First-principles data

GGA-PBEsol predicts that monoclinic Cu₂MgSiSe₂Te₂ (C2) has an orientationally averaged effective hole mass (harmonic average) of 0.275 m₀, a G_H of 22.21 GPa, a VRH Young's modulus of 59.35 GPa, a polycrystalline Poisson's ratio ν (Hill average) of 0.336 and a polycrystalline longitudinal sound velocity of 4.210 km/s.
WC predicts that Mg3CdO4 (P-43m) has a calculated minimum direct band gap of 2.030 eV.
r2SCAN+rVV10 predicts that Zr4PdHg (P4/mmm) has a calculated energy gap of 0.00 eV.
GGA-PBEsol gives CaPdH6 (R-3m) a θ_D from the mean sound velocity of 456.0 K.
r²SCAN gives tetragonal Al₃B₂As₅ (I-4m2) a mean atomic volume of 19.0 Å³ per atom.
HSE gives tetragonal InGa₂Zn (P4/mmm) (remark: doubtful: it relaxed to a cell whose proportions differ from the given one's by over 8%) a lowest zone-center optical phonon frequency (negative if imaginary) of -30.40 cm-1.
HSEsol gives rhombohedral PdTe (R3m) an electronic density of states near the Fermi level (within about 0.2 eV) of 0.352 states/eV per atom.
r²SCAN predicts that tetragonal FeCo₂AlC (P4/mmm) (+2% biaxial strain parallel to (100)) has a magnetic moment of 0.82 μB/atom.